Simulation summary

Formula  Case  Functional  Remark  Initial-state O 1s binding-energy shift (relative to its element's mean in the defect-free film) [eV]  Initial-state O 1s binding-energy shift (relative to the same atom without the defect) [eV]
a-InGaZnO4  O atom (bonded to 1 In, 1 Ga and 2 Zn; 3.02 Å from the defect) at an O vacancy (charge 0; the missing O was bonded to 1 In and 3 Zn; nearest metals In at 1.6 Å, Zn at 1.8 Å, Zn at 2.2 Å, Zn at 2.6 Å and In at 3.2 Å)  r2SCAN  not checked against measurements; a learned potential made the glass; with the core hole its sign may differ  0.16  0.15
amorphous In-Ga-Zn oxide (In:Ga:Zn = 2:1:1)  O atom (bonded to 1 Ga and 2 Zn; 3.99 Å from the defect) at interstitial H (charge +1; as a hydroxyl; nearest metals In at 2.6 Å, In at 2.7 Å, In at 2.7 Å, Zn at 2.8 Å and Ga at 3.2 Å)  r2SCAN  not checked against measurements; a learned potential made the glass; without the cell's charged background, about 0.2 eV higher per unit of positive charge; with the core hole its sign may differ  -0.16  0.07